Computed values

We ran r2SCAN+rVV10 on spinel Y2MgTe4 and found that its yttrium phonon band centre is 131 1/cm, its magnesium phonon band centre is 214 1/cm and its tellurium phonon band centre is 97 1/cm. When cubic Al1 Cr4 Mn1 S8 [#216] is calculated with r2SCAN, the manganese phonon band centre is 178 1/cm, the aluminum phonon band centre is 295 1/cm, the chromium phonon band centre is 223 1/cm and the sulfur phonon band centre is 260 1/cm. When monoclinic Ag2 Cd1 S2 Se2 Sn1 [#5] is calculated with r2SCAN+rVV10, the silver phonon band centre is 70 1/cm, the cadmium phonon band centre is 94 1/cm, the tin phonon band centre is 141 1/cm, the selenium phonon band centre is 144 1/cm and the sulfur phonon band centre is 248 1/cm. We ran r2SCAN+rVV10 on monoclinic ordered MnSe1.5S0.5 [#6] and found that its manganese phonon band centre is 216 1/cm, its selenium phonon band centre is 145 1/cm and its sulfur phonon band centre is 240 1/cm. When orthorhombic Cr1 Ge1 O5 Y1 [#55] is calculated with r2SCAN+U, the yttrium phonon band centre is 180 1/cm, the chromium phonon band centre is 340 1/cm, the germanium phonon band centre is 295 1/cm and the oxygen phonon band centre is 478 1/cm. When Li3AuS2 [Ibam] is calculated with r2SCAN, the lithium phonon band centre is 296 1/cm, the gold phonon band centre is 74 1/cm and the sulfur phonon band centre is 230 1/cm. We ran r2SCAN+rVV10 on antifluorite rubidium monoxide and found that its rubidium phonon band centre is 90 1/cm and its oxygen phonon band centre is 208 1/cm. We ran r2SCAN+rVV10 on hexagonal Ag1 Ge1 La3 Te7 [#173] and found that its silver phonon band centre is 89 1/cm, its lanthanum phonon band centre is 96 1/cm, its germanium phonon band centre is 181 1/cm and its tellurium phonon band centre is 100 1/cm. We ran r2SCAN on monoclinic potassium trivanadate [#11] and found that its potassium phonon band centre is 94 1/cm, its vanadium phonon band centre is 365 1/cm and its oxygen phonon band centre is 449 1/cm. We ran r2SCAN on hexagonal Ba1 In9 Ir2 [#191] and found that its barium phonon band centre is 50 1/cm, its iridium phonon band centre is 120 1/cm and its indium phonon band centre is 107 1/cm. We ran r2SCAN on triclinic strontium diselenite [#2] and found that its strontium phonon band centre is 132 1/cm, its selenium phonon band centre is 246 1/cm and its oxygen phonon band centre is 411 1/cm. When monoclinic Mg1 Mn1 O5 P1 [#9] is calculated with r2SCAN+U, the magnesium phonon band centre is 291 1/cm, the manganese phonon band centre is 279 1/cm, the phosphorus phonon band centre is 642 1/cm and the oxygen phonon band centre is 503 1/cm. When triclinic ordered PbZr0.75Ti0.25O3 [#1] is calculated with r2SCAN, the lead phonon band centre is 69 1/cm, the zirconium phonon band centre is 224 1/cm, the titanium phonon band centre is 303 1/cm and the oxygen phonon band centre is 365 1/cm. When monoclinic F5 Fe1 Y1 [#15] is calculated with r2SCAN+U, the yttrium phonon band centre is 199 1/cm, the iron phonon band centre is 223 1/cm and the fluorine phonon band centre is 264 1/cm. When monoclinic B1 K3 S3 [#14] is calculated with r2SCAN+rVV10, the potassium phonon band centre is 113 1/cm, the boron phonon band centre is 620 1/cm and the sulfur phonon band centre is 214 1/cm. We ran r2SCAN+rVV10 on monoclinic aluminum monotelluride [#12] and found that its aluminum phonon band centre is 268 1/cm and its tellurium phonon band centre is 99 1/cm. We ran r2SCAN on wurtzite cadmium(II) oxide and found that its mean phonon frequency is 253 1/cm, its Debye temperature Θ_D based on the mean phonon frequency ⟨ω⟩ is 486 K, its widest phononic band gap is 119 1/cm, its E_ZPE is 47.1 meV/atom and its c_v at 298 K is 0.332 J/g·K. Experiment gives CdO (NaCl type, Fm-3m) a Debye temperature of 255 K (298 K, diffraction, X-ray Debye-Waller factors). We ran r2SCAN+rVV10 on orthorhombic Ag3 Rb1 Se5 Sm2 [#63] and found that its rubidium phonon band centre is 69 1/cm, its silver phonon band centre is 82 1/cm, its samarium phonon band centre is 101 1/cm and its selenium phonon band centre is 138 1/cm. When rhombohedral Na1 Nd1 Se2 [#166] is calculated with r2SCAN+rVV10, the sodium phonon band centre is 141 1/cm, the neodymium phonon band centre is 108 1/cm and the selenium phonon band centre is 130 1/cm. When Sr2Np2O7 [P21/m] is calculated with r2SCAN, the strontium phonon band centre is 139 1/cm, the neptunium phonon band centre is 147 1/cm and the oxygen phonon band centre is 369 1/cm. We ran r2SCAN+rVV10 on monoclinic N2 Ni1 Se2 [#12] and found that its nickel phonon band centre is 249 1/cm, its nitrogen phonon band centre is 469 1/cm and its selenium phonon band centre is 156 1/cm. We ran r2SCAN on monoclinic Gd1 K3 O8 P2 [#11] and found that its potassium phonon band centre is 141 1/cm, its gadolinium phonon band centre is 129 1/cm, its phosphorus phonon band centre is 642 1/cm and its oxygen phonon band centre is 477 1/cm. We ran r2SCAN on monoclinic F3 K1 O1 Te1 [#4] and found that its potassium phonon band centre is 122 1/cm, its tellurium phonon band centre is 171 1/cm, its oxygen phonon band centre is 422 1/cm and its fluorine phonon band centre is 257 1/cm. When LaMn2SiN [Cmcm] is calculated with r2SCAN, the lanthanum phonon band centre is 121 1/cm, the manganese phonon band centre is 207 1/cm, the silicon phonon band centre is 286 1/cm and the nitrogen phonon band centre is 403 1/cm.